Simulation summary

Compound; Symmetry; System; Method; Remark; Result
(11-20) MgBeSe2 surface; P3m1; 9.7 Å thick layer; GGA-PBEsol; -; ionisation energy 5.82 eV
La5NS4; C2/m; Zr_La defect (site 2 of 3), 1-in-15 replacement; HSE; doubtful: it includes the strain energy of another functional's geometry; substitutional energy 1.06 eV
Zr3TeSe5; Cm; -; HSE; -; computed band gap 0.49 eV
CaCo4In6; I-42m; -; PBEsol+DMFT; -; computed band gap 0.00 eV